Q: What does r²SCAN+U give for Rb2TlCeCl6 (No. 14)?
A: The heat of formation is -2.23 eV atom⁻¹.

Q: What does r²SCAN give for Rb3KMg2F9 (No. 164)?
A: The heat of formation is -3.11 eV atom⁻¹.